Within HSE06 on r²SCAN geometries, a Ga atom (bonded to 4 O; 3.64 Å from the defect) at an O vacancy holding two H (charge +2; as one H on metal and a hydroxyl; the missing O was bonded to 2 In and 1 Zn; nearest metals In at 2.0 Å, Zn at 2.5 Å, Zn at 2.8 Å, Zn at 3.7 Å and Ga at 4.0 Å) in amorphous InGaZnO4 with a low mass density of 4.75 g cm⁻³ (remark: such values missed their lab check; a learned potential made the glass; includes a lasting rearrangement of the glass) is found to have a nuclear quadrupole coupling constant C_Q of ⁷¹Ga of -12.3 MHz.